DFT results

Within B3LYP-D4/C-PCM, the first transition state in the aqueous cleavage of the Ge-Ge bond of GeH2(OH)-GeH3 (a cluster model of germanium) by water (helped by H3PO4) (3 further explicit waters, etchant at 1 mol/L, direct path with no adduct; at this point: Ge-O forms, Ge-Ge breaks and H transfer) is found to have a Ge(central)–Ge(leaving) bond length of 3.339 Å, a magnitude of the imaginary frequency ν‡ of 64 cm-1, an interatomic distance r(Ge-O) for the developing bond of 1.839 Å and an angle between the forming bond and the leaving-group bond of 172 °. Within LAK on r2SCAN geometries, an O atom (bonded to 3 In; to 3 In and 1 Zn without the defect; 2.41 Å from the defect) at an O vacancy with one H 3.6 Å away (charge -1; as H on metal; the missing O was bonded to 1 In, 2 Ga and 1 Zn; the metals nearest to the vacant site are Ga at 1.3 Å, In at 1.7 Å, Zn at 2.7 Å, Ga at 3.1 Å and Zn at 3.3 Å) in amorphous In-Ga-Zn oxide (In:Ga:Zn = 2:1:3) (remark: such values missed their lab check; a learned potential made the glass; metals trap two of the electrons, and in HSE06 such forms are almost never as stable as charge +1; the sign means little, as η is near 1) is found to have a ¹⁷O NMR quadrupolar coupling parameter C_Q of -3.85 MHz. the reaction Ta(HF)(NH)* → Ta(NH)* + HF* on N-terminated ε-TaN(10-11) was studied in r2SCAN+rVV10//rev-vdW-DF2 (remark: the same calculation in rev-vdW-DF2 missed its lab check; freeing the products takes more than this barrier; a reactant or product has no intact minimum; further bonds break past the saddle), where its barrier height from the adsorbed reactant to the transition state equals 0.18 eV. SiGe:N (F-43m, N_N = 2.2×10²⁰ cm⁻³, 0.926% of Ge sites) (long-range-ordered alloy, periodic impurities in the neutral charge state, lattice vectors from r2SCAN before doping, defect point group 3m, SOC off) was studied in TASK on r2SCAN geometries (remark: not checked against measurements), where its computed average minority-spin in-gap impurity band energy relative to the VBM equals 1.01 eV, its computed E_min − EV for the minority-spin impurity band in the band gap equals 0.86 eV, its computed in-gap impurity band (IB) upper edge for minority spin (VBM = 0) equals 1.04 eV, its occupancy of the minority-spin in-gap impurity band equals 0.0 %, its N contribution to the minority-spin impurity band in the band gap equals 9 % and its percentage of the dopant-induced minority-spin band in the gap residing on the atoms next to nitrogen equals 30 %. Within RPBE ΔSCF on r2SCAN+rVV10 geometries, a surface Pt atom (bonded to 9 Pt, and to Si of the adsorbate; 0.1 Å above the adsorbate-free surface's top heavy atom) beside reacted SiH4 (split into SiH (on Pt) and 3 × H (on Pt)) on bare Pt(111) (coverage 0.94 per nm²) (remark: its lab check passed, but had no case like this; other products may be lower) is found to have a BE(Pt 4f7/2) relative to the Fermi edge with single-line experimental calibration of 71.42 eV and a XPS chemical shift of Pt 4f7/2 from the substrate component of 0.36 eV. An N atom (bonded to 2 C, and to Si of the surface) of intact adsorbed pyridine on F-terminated Si(111) (one F per top-layer Si atom) (adsorbate coverage of 0.87 per nm²) was studied in r2SCAN+rVV10 (remark: an idealized termination), where its nitrogen–carbon bond length equals 1.34 Å, its adsorbate–surface N–Si bond length equals 1.95 Å and its height relative to the topmost heavy atom of the surface before adsorption equals 0.5 Å. The carbon–fluorine complex (C_O–F_O) in α-quartz SiO2 (spin magnetic moments of 0 and 1 μB in charge states +1 and 0, respectively) was studied in HISS (remark: such barriers missed their lab check, and real ones can be far lower), where its classical barrier for hole capture at charge state 0 (configuration-coordinate diagram) equals 0.17 eV and its Marcus activation energy for hole capture by the defect in charge state 0 equals 0.11 eV. Within harmonic transition-state theory on optB88-vdW//rev-vdW-DF2, Al–CH<sub>3</sub>CH(CH<sub>2</sub>)CH<sub>3</sub> bond scission in adsorbed Al(CH<sub>3</sub>CH(CH<sub>2</sub>)CH<sub>3</sub>)2(EtCp) giving Al(CH<sub>3</sub>CH(CH<sub>2</sub>)CH<sub>3</sub>)(EtCp)* + CH<sub>3</sub>CH(CH<sub>2</sub>)CH<sub>3</sub>* on NiAl(100) with Al termination (remark: the same calculation in rev-vdW-DF2 missed its lab check on barriers; an adsorbate's ring lies on the surface, and has nearly left its metal; no saddle was found on the path) is found to have a lg(k_rev/s⁻¹) at 300 °C, site-normalised, unit coverages of 6.9.